Task: estimate the LDA result for triclinic Zr4Pt2NiPd (P1) (P1 order with 67% unlike pairs).
Answer: theoretical electronic band gap 0.00 eV